purple plague (AuAl2) [Fm-3m], Pb substituting for Al, 1 in 16 by PET-OMat-S (machine-learned potential) => substitutional energy 1.47 eV
Mn2VS4 [C2/m], (001) surface, 5.2 Å film by GGA-PBEsol => magnetic moment 0.54 μB per atom
MnNi₂Zn [Fm-3m], (110)-oriented surface, 4.0 Å thick film by PBEsol+DMFT => largest local d moment surviving at long times in the paramagnet 3.894 μB, largest instantaneous d-shell magnetic moment 3.971 μB
Ge₈NbTi₃ [C222], W at the Ti position (site 2 of 2), 1 out of 6 by r²SCAN => N(E) within ~0.4 eV of EF 0.368 states/eV per atom